First-principles data

monoclinic LaGa3Al4O12 in No. 8 by r2SCAN (remark: doubtful: the cell and its end members may not have kept one structure) => ΔE_mix vs. P21/m LaAlO3 and P21/m GaAlO3 85.88 meV per atom
monoclinic La3GaAl4O12 in No. 8 by PBEsol (remark: doubtful: the cell and its end members may not have kept one structure) => ΔE_mix vs. P21/m LaAlO3 and P21/m GaAlO3 39.17 meV per atom